First-principles data

junction between Si and Ge₀.₈₄₃₇₅Si₀.₁₅₆₂₅, pseudomorphic on Si₀.₇₅Ge₀.₂₅(110) / HSE06+SOC / electron barrier from the first layer into the second: 0.315 eV / hole barrier from the first layer into the second: -0.786 eV / theoretical first layer's gap: 1.052 eV / theoretical second layer's gap: 0.581 eV
junction between Hg₀.₂₅Mg₀.₇₅S₀.₅₆₂₅Te₀.₄₃₇₅ and InAs, pseudomorphic on InAs(110) / HSE06+SOC (remark: this method failed a lab check: barrier for electrons) / electron barrier from the first layer into the second: -0.726 eV
junction between Si and Ge₀.₁₅₆₂₅Si₀.₈₄₃₇₅, pseudomorphic on Si₀.₅Ge₀.₅(001) / HSE06+SOC / electron barrier from the first layer into the second: 0.127 eV / hole barrier from the first layer into the second: -0.071 eV / theoretical first layer's gap: 0.793 eV / theoretical second layer's gap: 0.849 eV
Ge0.90625Sn0.09375/GaAs on GaAs(110) / HSE06+SOC (remark: this method failed a lab check: barrier for electrons) / electron barrier from the first layer into the second: 0.146 eV